Calculated properties

Crystal & System & Method & Ge 4p share of the extra electron's orbital in the fragmented anion [%] & Cl 3p share of the extra electron's orbital in the fragmented anion [%] & Root-mean-square radius of the extra electron's orbital in the fragmented anion [Å] \\
\hline
gaseous GeCl2(SMe2) & name: dichloro(dimethyl sulfide)germanium & ωB97M-V//ωB97X-D3(BJ) & 85 & 12 & 1.9 \\
gaseous GeCl2(NCMe) & name: (acetonitrile)dichlorogermanium & ωB97M-V//ωB97X-D3(BJ) & 85 & 12 & 1.9 \\